Simulation summary

Formula  Space group  Case  Theory  Remark  E_surf [J m-2]
OsIr2 (001) surface  Cmcm, #63  -  r2SCAN+rVV10  -  3.1
Zr3P (210) surface  P42/n, #86  -  r2SCAN meta-GGA  -  1.9
NbTe2I2 (100) surface  C2/m, #12  -  r2SCAN+rVV10  -  0.2
CoAu7Bi6Sb10 (01-15) surface  R-3, #148  NM calculation  r2SCAN meta-GGA  -  0.5
LiGdHg7Zn7Se8S8 (11-3) surface  Cm, #8  -  r2SCAN+rVV10  -  0.5
HgZn2BeTe4 (001) surface  P-42m, #111  -  r2SCAN+rVV10  -  0.5
Ba2ZnP2  Ibam  (101) surface  r2SCAN meta-GGA  -  0.6
Th2Rh12As7 (10-11) surface  P-3, #147  -  r2SCAN meta-GGA  -  1.4
Mg3HfO2(BO3)2 (101) surface  P21/c, #14  -  r2SCAN+rVV10  -  1.1
PbGe51 (100) surface  P1, #1  -  r2SCAN meta-GGA  may be polar  1.0
ordered GeTe0.5Se0.5 (10-17) surface  R3m, #160  -  r2SCAN+rVV10  -  0.4
Cs3W2Si2N8 (101) surface  Pmm2, #25  -  r2SCAN meta-GGA  -  1.1
Ga2GeS2 (01-14) surface  P-3m1, #164  -  r2SCAN+D4  perhaps lowered by a distortion  0.8
Dy2NCl3 (100) surface  Pbcn, #60  -  r2SCAN+rVV10  -  0.5
Ba2YF7  C2/c  (001) surface  r2SCAN meta-GGA  -  0.5
Sr2Sc7Hf2In3C3O2 (001) surface  P4mm, #99  -  r2SCAN meta-GGA  -  0.4